{"compound": "MgMo2O4", "space_group": "Fd-3m", "method": "r2SCAN+U", "phonon mean free path at 50% cumulative lattice thermal conductivity at 300 K (BTE, r2SCAN+U) [nm]": 187.0, "4-phonon to total scattering rate ratio τ_4ph⁻¹/τ_tot⁻¹ for heat-carrying modes (phonon BTE, r2SCAN+U, 300 K) [%]": 17.0, "increase in κL for isotopically pure versus natural material at 300 K in r2SCAN+U [%]": 8.1}
{"compound": "Sr2NiMoO6", "space_group": "I4/m", "method": "r2SCAN+U", "phonon mean free path at 50% cumulative lattice thermal conductivity at 300 K (BTE, r2SCAN+U) [nm]": 3.1, "4-phonon to total scattering rate ratio τ_4ph⁻¹/τ_tot⁻¹ for heat-carrying modes (phonon BTE, r2SCAN+U, 300 K) [%]": 17.2, "r2SCAN+U lattice thermal conductivity at 300 K for a grain size of 50 nm, normalized to the bulk value [%]": 84.8}
{"compound": "Cu3(PO4)2", "space_group": "P-1", "method": "r2SCAN+U", "phonon mean free path at 50% cumulative lattice thermal conductivity at 300 K (BTE, r2SCAN+U) [nm]": 22.3, "4-phonon to total scattering rate ratio τ_4ph⁻¹/τ_tot⁻¹ for heat-carrying modes (phonon BTE, r2SCAN+U, 300 K) [%]": 14.1, "r2SCAN+U lattice thermal conductivity at 300 K for a grain size of 50 nm, normalized to the bulk value [%]": 62.2}
{"compound": "CuGeO3", "space_group": "P21/c", "method": "r2SCAN+U", "phonon mean free path at 50% cumulative lattice thermal conductivity at 300 K (BTE, r2SCAN+U) [nm]": 50.3, "4-phonon to total scattering rate ratio τ_4ph⁻¹/τ_tot⁻¹ for heat-carrying modes (phonon BTE, r2SCAN+U, 300 K) [%]": 6.0}
{"compound": "Fe14O15", "space_group": "P-1", "method": "r2SCAN+U", "phonon mean free path at 50% cumulative lattice thermal conductivity at 300 K (BTE, r2SCAN+U) [nm]": 41.2, "4-phonon to total scattering rate ratio τ_4ph⁻¹/τ_tot⁻¹ for heat-carrying modes (phonon BTE, r2SCAN+U, 300 K) [%]": 4.6}
{"compound": "GdCu6O8I", "space_group": "Fm-3m", "method": "r2SCAN+U", "phonon mean free path at 50% cumulative lattice thermal conductivity at 300 K (BTE, r2SCAN+U) [nm]": 83.0, "4-phonon to total scattering rate ratio τ_4ph⁻¹/τ_tot⁻¹ for heat-carrying modes (phonon BTE, r2SCAN+U, 300 K) [%]": 5.0}
{"compound": "Cu2O3Sr", "space_group": "Cmmm", "method": "r2SCAN+U", "phonon mean free path at 50% cumulative lattice thermal conductivity at 300 K (BTE, r2SCAN+U) [nm]": 18.8, "4-phonon to total scattering rate ratio τ_4ph⁻¹/τ_tot⁻¹ for heat-carrying modes (phonon BTE, r2SCAN+U, 300 K) [%]": 6.5}
{"compound": "Fe4Mn5O12", "space_group": "P-1", "method": "r2SCAN+U", "phonon mean free path at 50% cumulative lattice thermal conductivity at 300 K (BTE, r2SCAN+U) [nm]": 91.1, "4-phonon to total scattering rate ratio τ_4ph⁻¹/τ_tot⁻¹ for heat-carrying modes (phonon BTE, r2SCAN+U, 300 K) [%]": 4.0}
{"compound": "V3Si2O8", "space_group": "Pc", "method": "r2SCAN+U", "phonon mean free path at 50% cumulative lattice thermal conductivity at 300 K (BTE, r2SCAN+U) [nm]": 87.2, "4-phonon to total scattering rate ratio τ_4ph⁻¹/τ_tot⁻¹ for heat-carrying modes (phonon BTE, r2SCAN+U, 300 K) [%]": 1.5}
{"compound": "NaMn3(CO3)4", "space_group": "R32", "method": "r2SCAN+U", "phonon mean free path at 50% cumulative lattice thermal conductivity at 300 K (BTE, r2SCAN+U) [nm]": 3.4, "4-phonon to total scattering rate ratio τ_4ph⁻¹/τ_tot⁻¹ for heat-carrying modes (phonon BTE, r2SCAN+U, 300 K) [%]": 28.2}
{"compound": "Mn2O9P2Ra", "space_group": "C2", "method": "r2SCAN+U", "phonon mean free path at 50% cumulative lattice thermal conductivity at 300 K (BTE, r2SCAN+U) [nm]": 14.6, "4-phonon to total scattering rate ratio τ_4ph⁻¹/τ_tot⁻¹ for heat-carrying modes (phonon BTE, r2SCAN+U, 300 K) [%]": 9.7}
{"compound": "O4TaV", "space_group": "I41md", "method": "r2SCAN+U", "phonon mean free path at 50% cumulative lattice thermal conductivity at 300 K (BTE, r2SCAN+U) [nm]": 57.0, "4-phonon to total scattering rate ratio τ_4ph⁻¹/τ_tot⁻¹ for heat-carrying modes (phonon BTE, r2SCAN+U, 300 K) [%]": 5.8}
{"compound": "cadmium manganite", "space_group": "I41/amd", "method": "r2SCAN+U", "phonon mean free path at 50% cumulative lattice thermal conductivity at 300 K (BTE, r2SCAN+U) [nm]": 30.9, "4-phonon to total scattering rate ratio τ_4ph⁻¹/τ_tot⁻¹ for heat-carrying modes (phonon BTE, r2SCAN+U, 300 K) [%]": 5.5}
{"compound": "Zr2MoO6", "space_group": "P-1", "method": "r2SCAN+U", "phonon mean free path at 50% cumulative lattice thermal conductivity at 300 K (BTE, r2SCAN+U) [nm]": 52.1, "4-phonon to total scattering rate ratio τ_4ph⁻¹/τ_tot⁻¹ for heat-carrying modes (phonon BTE, r2SCAN+U, 300 K) [%]": 2.0, "increase in κL for isotopically pure versus natural material at 300 K in r2SCAN+U [%]": 2.2}
{"compound": "MgO3V", "space_group": "Cmcm", "method": "r2SCAN+U", "phonon mean free path at 50% cumulative lattice thermal conductivity at 300 K (BTE, r2SCAN+U) [nm]": 66.2, "4-phonon to total scattering rate ratio τ_4ph⁻¹/τ_tot⁻¹ for heat-carrying modes (phonon BTE, r2SCAN+U, 300 K) [%]": 21.9}
{"compound": "BaMn2O4", "space_group": "P21/m", "method": "r2SCAN+U", "phonon mean free path at 50% cumulative lattice thermal conductivity at 300 K (BTE, r2SCAN+U) [nm]": 9.7, "4-phonon to total scattering rate ratio τ_4ph⁻¹/τ_tot⁻¹ for heat-carrying modes (phonon BTE, r2SCAN+U, 300 K) [%]": 10.0}
{"compound": "quadruple perovskite Cu3Mn4O12Y", "method": "r2SCAN+U", "phonon mean free path at 50% cumulative lattice thermal conductivity at 300 K (BTE, r2SCAN+U) [nm]": 51.8, "4-phonon to total scattering rate ratio τ_4ph⁻¹/τ_tot⁻¹ for heat-carrying modes (phonon BTE, r2SCAN+U, 300 K) [%]": 3.0}
{"compound": "Mn5O8", "space_group": "C2/m", "method": "r2SCAN+U", "phonon mean free path at 50% cumulative lattice thermal conductivity at 300 K (BTE, r2SCAN+U) [nm]": 50.9, "4-phonon to total scattering rate ratio τ_4ph⁻¹/τ_tot⁻¹ for heat-carrying modes (phonon BTE, r2SCAN+U, 300 K) [%]": 4.8}
{"compound": "Li3Ni5O10", "space_group": "P1", "method": "r2SCAN+U", "phonon mean free path at 50% cumulative lattice thermal conductivity at 300 K (BTE, r2SCAN+U) [nm]": 27.0, "4-phonon to total scattering rate ratio τ_4ph⁻¹/τ_tot⁻¹ for heat-carrying modes (phonon BTE, r2SCAN+U, 300 K) [%]": 6.0, "increase in κL for isotopically pure versus natural material at 300 K in r2SCAN+U [%]": 1.2}
{"compound": "Ni4O12P3", "space_group": "I-42d", "method": "r2SCAN+U", "phonon mean free path at 50% cumulative lattice thermal conductivity at 300 K (BTE, r2SCAN+U) [nm]": 41.7, "4-phonon to total scattering rate ratio τ_4ph⁻¹/τ_tot⁻¹ for heat-carrying modes (phonon BTE, r2SCAN+U, 300 K) [%]": 3.0}
{"compound": "MnTiO3", "space_group": "R3c", "method": "r2SCAN+U", "phonon mean free path at 50% cumulative lattice thermal conductivity at 300 K (BTE, r2SCAN+U) [nm]": 39.4, "4-phonon to total scattering rate ratio τ_4ph⁻¹/τ_tot⁻¹ for heat-carrying modes (phonon BTE, r2SCAN+U, 300 K) [%]": 5.5}
{"compound": "Ga2O4V", "space_group": "Imma", "method": "r2SCAN+U", "phonon mean free path at 50% cumulative lattice thermal conductivity at 300 K (BTE, r2SCAN+U) [nm]": 118.4, "proportion of heat-carrying phonon scattering due to four-phonon processes at T = 300 K in r2SCAN+U [%]": 3}
{"compound": "O4VZr", "space_group": "P2/c", "method": "r2SCAN+U", "phonon mean free path at 50% cumulative lattice thermal conductivity at 300 K (BTE, r2SCAN+U) [nm]": 25.5, "4-phonon to total scattering rate ratio τ_4ph⁻¹/τ_tot⁻¹ for heat-carrying modes (phonon BTE, r2SCAN+U, 300 K) [%]": 4.0}
{"compound": "AgCrO4", "space_group": "P-1", "method": "r2SCAN+U", "phonon mean free path at 50% cumulative lattice thermal conductivity at 300 K (BTE, r2SCAN+U) [nm]": 12.7, "4-phonon to total scattering rate ratio τ_4ph⁻¹/τ_tot⁻¹ for heat-carrying modes (phonon BTE, r2SCAN+U, 300 K) [%]": 21.1}